He_i in NbAl3 intermetallic (I4/mmm) (He partial pressure 1 bar, compound phases not considered) was studied in r²SCAN+rVV10 on rescaled r²SCAN geometries (remark: not checked against measurements), where its log10 of the equilibrium concentration of dissolved He in atoms per host atom at 100 °C equals -59.8, its log10 of the equilibrium concentration of dissolved He in atoms per host atom at 400 °C equals -36.1 and its log10 of the equilibrium concentration of dissolved He in atoms per host atom at 800 °C equals -25.1. He_i in TiAl3 intermetallic (I4/mmm) (He partial pressure 1 bar, compound phases not considered) was studied in r²SCAN+rVV10 on rescaled r²SCAN geometries (remark: not checked against measurements), where its log10 of the equilibrium concentration of dissolved He in atoms per host atom at 100 °C equals -54.3, its log10 of the equilibrium concentration of dissolved He in atoms per host atom at 400 °C equals -33.1 and its log10 of the equilibrium concentration of dissolved He in atoms per host atom at 800 °C equals -23.2.